| formula | symmetry | system | theory | result |
|---|---|---|---|---|
| Cu9Al2Ge | No. 123 | neutral V_Cu (site 1 of 4), 48-atom supercell | GGA-PBEsol | density of states N(E) averaged over approximately E_F ± 0.4 eV 0.301 states/eV per atom |
| ordered Zn0.75Cd0.25Se2 | No. 148 | - | mBJ | calculated bandgap energy 1.5 eV |